PBEsol gives BaZn2Bi2 in I4/mmm, no. 139 (under uniaxial strain of +0.5% in the [110] direction) (remark: doubtful: the k-mesh, or the interpolation on it, may be too coarse) an energy relative to the unstrained cell of 0.009 meV/atom and a uniaxial stress, positive in tension of 0.058 GPa. PBEsol predicts that Sn4PbTe5 in I4/mmm, no. 139 has a formation energy of -0.3 eV/atom. PBEsol gives Ti2MoGe6 in C222, no. 21 ((001) in-plane biaxial strain of -0.5%) a calculated band gap of 0.0 eV. OFR2 predicts that Mn2Cu9Sb in P4/mmm, no. 123 has a density of states within about 0.4 eV of the Fermi level of 0.447 states/eV per atom, a spin polarisation near the Fermi level of -38.39 % and a largest spin moment on one atom of 3.828 μB.